Computed values

When KCrO3Cl in P21/c is calculated with r²SCAN, the occupation n_2p per O atom is 4.6 and the mean energy of the filled oxygen 2p states measured from the valence band edge is -1.85 eV.
When β-trisilicon tetranitride is calculated with GW (G₀W₀@r²SCAN), the theoretical E_gap is 6.7 eV. As measured, Si3N4 (amorphous) has a band gap of 5.0 eV (298 K).
When SnPt₂ in Pnma is calculated with r²SCAN, the Bader partial charge averaged over Pt sites is -0.55 e and the Bader partial charge averaged over Sn sites is 1.10 e.
We ran r²SCAN+rVV10 on AgYBaS₃ in P2₁/m and found that its energy above the ground-state hull is 15 meV atom⁻¹, its energy of cohesion is 5.07 eV atom⁻¹ and its ρ is 4.78 g/cm^3.
We ran r²SCAN on palladium monoselenide (PdSe) in P4₂/mbc and found that its bulk modulus B0 is 104 GPa.
We ran r²SCAN on Hf₃Gd₄O₁₂ in P1̄ and found that its ⟨V_Bader⟩(Gd) is 14.3 Å^3, its ⟨V_Bader⟩(Hf) is 10.4 Å^3 and its ⟨V_Bader⟩(O) is 13.9 Å^3.
When Cu₂Co₃Y in P6/mmm is calculated with r²SCAN, the abs. cross section per particle volume (small sphere in water, 400–700 nm) is 15 μm²/μm³ and the abs. cross section per particle volume (small sphere in water, 700–1350 nm) is 4.8 μm²/μm³.
When AuCu₃F₈ in P1̄ is calculated with r²SCAN, the b-axis electron effective mass is 6.6 m_0.
We ran r²SCAN on TaSc₂Mg₃N₆ in C2/m and found that its Bader partial charge averaged over Mg sites is 1.72 e, its Bader partial charge averaged over Sc sites is 1.89 e, its Bader partial charge averaged over Ta sites is 2.58 e and its Bader partial charge averaged over N sites is -1.92 e.
We ran r²SCAN on Au₇Rh in Fm3̄m and found that its 4d-projected local density of states at the Fermi level per eV per rhodium atom is 1.48 and its 5d-projected local density of states at the Fermi level per eV per gold atom is 0.20.
When TaAuTe₅ in Cmcm is calculated with r²SCAN+rVV10, the lightness (L*) is 74, the a* is 1, the colour coordinate b* is 10 and the C*ab is 10.
When GaRu₆Nb₅ in C2/m is calculated with r²SCAN, the occupation n_4d per Nb atom is 4.0, the occupied Nb 4d band center relative to the Fermi level is -3.17 eV, the occupation n_4d per Ru atom is 7.3, the occupied Ru 4d band center relative to the Fermi level is -3.05 eV, the occupation n_4s per Ga atom is 1.1 and the occupied Ga 4s band center relative to the Fermi level is -7.73 eV.